Sb3AsS6 [Pmc21], (010) surface; r2SCAN+rVV10; surface energy: 0.34 J/m2
Nb3N2 [R-3c, #167]; r2SCAN+DMFT at 600 K, paramagnetic; mass enhancement by DMFT: 1.09; electronic heat capacity coefficient γ by DMFT, per formula unit: 6.2 mJ/(mol K²); instantaneous local moment by DMFT: 1.639 μB; lasting local moment by DMFT: 0.05 μB; paramagnet's gap by DMFT: 0.0 eV